Q: What does rev-vdW-DF2 give for Ir(MeCp)(cod) adsorbed on Ir(211) precovered with 1.1 (MeCp) per nm² (1.82 nm² cell, cod: 1,5-cyclooctadiene) (remark: an adsorbate's ring lies on the surface, and has nearly left its metal)?
A: The net charge of the adsorbed species by Bader analysis is -0.11 e, the ΔWF on adsorption is -0.58 eV and the highest harmonic wavenumber of the adsorbate is 3097 cm^-1.

Task: estimate the LAK on r2SCAN geometries result for an O atom (bonded to 1 Ga and 2 Zn; 3.01 Å from the defect) at an O vacancy with one H 4.1 Å away (charge -1; as H on metal; the missing O was bonded to 2 Ga and 1 Zn; the metals nearest to the vacant site are Zn at 1.3 Å, Ga at 1.4 Å, Ga at 2.5 Å, Ga at 3.3 Å and Ga at 3.7 Å) in amorphous Ga-Zn mixed oxide with a molar Ga-to-Zn ratio of 2:1 (remark: such values missed their lab check; a learned potential made the glass; metals trap two of the electrons; includes a lasting rearrangement of the glass).
Answer: C_Q(¹⁷O) 4.01 MHz

Task: estimate the RPBE on r2SCAN geometries result for interstitial Nb in TiN (Fm-3m) (remark: not checked against measurements; it pushes an atom of Ti off its site).
Answer: heat of solution of Nb from bulk niobium 9.66 eV

Task: estimate the r2SCAN meta-GGA result for interstitial argon diffusion in rhombohedral perovskite lanthanum aluminium oxide (path: the lowest for long-range travel, charge 0) (remark: rough, as the host's stress is far from linear; a rival form or path lies close; it may have changed its form; not checked against measurements).
Answer: activation energy for migration under +2% biaxial strain in the (001) plane 0.828 eV, Em under [100] uniaxial stress at -1% strain (most favourable orientation) 0.908 eV and Em under [100] uniaxial stress at +1% strain (most favourable orientation) 0.831 eV

Q: What does r2SCAN on HSE06 geometries give for a mercury dopant on a zirconium site (Hg_Zr) in monoclinic zirconium(IV) oxide (P2_1/c) (charge -1, spin 1/2, about C1 symmetry, nucleus: O with 2 Zr at 2.01 to 2.10 Å and 1 Hg at 2.12 Å, 2.69 Å from the atom with the most spin) (remark: this charge is never the stable one; in a test radical the isotropic part was over 25% off the all-electron value)?
A: The ¹⁷O isotropic hyperfine coupling constant is -57.0 MHz and the uniaxial hyperfine constant b of the oxygen-17 nucleus (A∥ = a + 2b) is -31.8 MHz.

Q: What does r2SCAN meta-GGA give for the 13 O atoms (those within 4 Å of the defect) at an O vacancy holding one H (charge -1; as H on metal; the missing O was bonded to 1 In and 2 Ga; nearest metals Ga at 1.6 Å, Ga at 1.6 Å, In at 2.3 Å, In at 3.4 Å and Ga at 3.6 Å) in amorphous In-Ga mixed oxide with a molar In-to-Ga ratio of 1:1 (remark: not checked against measurements; a learned potential made the glass; metals trap two of the electrons, and in HSE06 such forms are almost never as stable as charge +1; without the cell's charged background, about 0.2 eV higher per unit of positive charge)?
A: The average initial-state O 1s core-level binding energy shift relative to the same atoms in the defect-free structure is -0.18 eV.

Task: estimate the HSE06 on r2SCAN geometries result for a Ga atom (bonded to 5 O at 1.84 to 1.98 Å) in Ga2O3 with an amorphous structure (pristine, quenched model 7) (remark: such values missed their lab check; a learned potential made the glass).
Answer: ⁷¹Ga NMR quadrupolar coupling parameter C_Q -17.2 MHz

Task: estimate the transition-state theory on r2SCAN+rVV10 result for the reaction O-Si(SiCl3)(OH)2* + H2O → O-Si(OH)3* + SiHCl3 (co-reactant's ligand exchange; following O-H* + Si2Cl6 → O-Si(SiCl3)Cl2* + HCl and then O-Si(SiCl3)Cl2* + H2O → O-Si(SiCl3)Cl(OH)* + HCl and then O-Si(SiCl3)Cl(OH)* + H2O → O-Si(SiCl3)(OH)2* + HCl; the grafted Si is bonded to one O of the surface; SiCl3 = trichlorosilyl) on α-cristobalite SiO2(101) with a single-silanol surface concentration of 4.9 × 10¹⁴ cm⁻² (lateral cell size 1.63 nm²) (remark: this method missed its lab check on barriers; a higher saddle may lie on the way).
Answer: log10(k/s⁻¹) from the adsorbed state at 300 °C 1.9 and log10(k/s⁻¹) from the adsorbed state at 400 °C 3.3